- La₄Sb₃S (space group No. 166): r²SCAN+rVV10 transport spin polarization (negative if minority spins dominate) 0.00 %, rms Fermi velocity 5.27 10⁵ m/s, minimum plasma energy ħω_p over all directions 1.85 eV, ρ × λ 40.0 10⁻¹⁶ Ω m², product of bulk resistivity and mean free path along the most favourable axis 32.4 10⁻¹⁶ Ω m², ρ × λ (worst-case axis) 75.2 10⁻¹⁶ Ω m²